Q: What does MACE-MPA-0 (machine-learned potential) give for HfZr7C4P (R3m, No. 160)?
A: The shear modulus (VRH average) is 57.11 GPa, the polycrystalline Young's modulus (Hill) is 146.7 GPa, the elastic stiffness constant C11 is 261.3 GPa, the elastic stiffness constant C12 is 85.01 GPa, the elastic stiffness constant C13 is 65.37 GPa and the elastic stiffness constant C33 is 130.5 GPa.

Q: What does DFT-r2SCAN give for PuPd2Si2 (I4/mmm, No. 139) (+1.6% (110) biaxial strain)?
A: The net magnetic moment μ is 0.00 Bohr magnetons per atom.

Task: estimate the DFT-PBEsol result for Sc2Au2Zn3 (C2/m) (+1.2% biaxial strain in the (100) plane).
Answer: calculated band gap 0.00 eV

Task: estimate the rev-vdW-DF2 result for NbV2Se4Te2 (P3m1, No. 156) (AFM, alternating (11-20) planes).
Answer: net magnetic moment μ 0.00 Bohr magnetons per atom

Q: What does PET-OMAD-S (machine-learned potential) give for K2Ba2SbBi (P4mm, No. 99)?
A: The V/N is 48.5 Å^3/atom.

Q: What does DFT-HSE06 give for Ca4Ni4Si3Ge (R3, No. 146)?
A: The near-Fermi-level density of states (DOS, window half-width ≈ 0.4 eV) is 0.247 states/eV per atom.

Task: estimate the DFT-r2SCAN result for Rh5Pd4 (I4/mmm, No. 139).
Answer: calculated band gap 0.00 eV

Task: estimate the DFT-HSE06 result for Pd6AgAuZn4 (I4/mmm, No. 139).
Answer: calculated band gap 0.00 eV

Q: What does WC give for Pb2CdBeSe4 (P3m1, No. 156)?
A: The mh* (harmonic average over directions) is 0.767 m_0.

Q: What does DFT-PBEsol give for KReF6 (Fm-3m, No. 225)?
A: The a-axis lattice constant is 9.016 angstrom, the mass density is 3.075 g/cm3, the mean NN distance is 1.981 angstrom, the minimum first-shell distance around F is 1.890 angstrom and the maximum distance from F to its first-shell neighbors is 1.890 angstrom.

Task: estimate the vdW-DF-C09 result for V6MoFe (P4/mmm, No. 123).
Answer: near-Fermi-level density of states (DOS, window half-width ≈ 0.2 eV) 0.996 states/eV per atom

Q: What does SevenNet-0+D3(BJ) (machine-learned potential) give for C22H15I2O6P (P1, No. 1) (remark: without LO-TO splitting)?
A: The highest-frequency Γ mode without LO–TO splitting is 3217 cm-1.

Q: What does PET-MAD-S 1.6 (machine-learned potential) give for BeK2SiTeSe3 (P1)?
A: The lowest Γ-point phonon frequency excluding acoustic modes (imaginary reported as negative) is 48.40 cm-1.

Q: What does DFT-PBEsol give for Mn2Ge (P6_3/mmc, No. 194) (+2.25% (0001) biaxial strain)?
A: The strain energy Es is 15.31 meV atom⁻¹ and the average in-plane stress (tensile positive) is 8.813 GPa.

Task: estimate the DFT-r2SCAN result for Ca3MgMo4O16 (C2, No. 5) (remark: doubtful: a label or description may not fit the structure that was computed).
Answer: maximum distance from Mo to its first-shell neighbors 2.134 angstrom

Q: What does DFT-PBEsol give for Sc4FeCu3 (Pmmm, No. 47)?
A: The mass density is 5.520 g/cm3, the mean NN distance is 2.701 angstrom, the a-axis lattice constant is 3.168 angstrom, the length of lattice vector b is 4.521 angstrom, the unit cell dimension c is 8.954 angstrom and the average distance from the Sc site to its first coordination shell is 2.898 angstrom.

Q: What does r2SCAN+D3(BJ) give for C8H4F2O2 (C2/c, No. 15)?
A: The mass density is 1.530 g/cm3, the mean NN distance is 1.212 angstrom, the a-axis lattice constant is 18.33 angstrom, the length of lattice vector b is 3.562 angstrom, the unit cell dimension c is 13.51 angstrom and the interaxial angle β in the conventional cell is 123.2 °.

Task: estimate the RPA@r2SCAN result for BaRu2GeP (I4mm, No. 107).
Answer: E_f -0.69 eV atom⁻¹

Task: estimate the DFT (LDA) result for C12H16Cl2CuN4O8 (P-1, No. 2).
Answer: calculated band gap 0.00 eV

Task: estimate the DFT-PBEsol result for BePbHgSe3 (Cm, No. 8).
Answer: calculated lowest direct bandgap 1.427 eV

Task: estimate the DFT-PBEsol result for Ru2Ag2Co (R3m, No. 160) (all spins aligned parallel).
Answer: a-axis lattice constant 2.698 angstrom, unit cell dimension c 33.52 angstrom, mass density 11.24 g/cm3 and mean NN distance 2.614 angstrom

Task: estimate the DFT-HSE06 result for Cd2SiGeO6 (R-3, No. 148) (R-3 ordered phase, 0% dissimilar pairs).
Answer: total energy with respect to the R3-ordered phase 11.78 meV atom⁻¹

Task: estimate the MACE-MPA-0 (machine-learned potential) result for AgGaSe2O8 (C2/m, No. 12) (uniaxially strained by +3.6% along [001], zero transverse strain).
Answer: strain energy Es 2.879 meV atom⁻¹ and uniaxial stress σ (positive in tension) 1.670 GPa

Q: What does PET-OMAD-S (machine-learned potential) give for niobium disulphide (P6_3mc, No. 186) (remark: doubtful: it includes the strain energy of another functional's geometry)?
A: The E_f is -1.08 eV atom⁻¹.
In experiments on NbS2 (phase not stated), the formation enthalpy is -356 kJ/mol (298.15 K).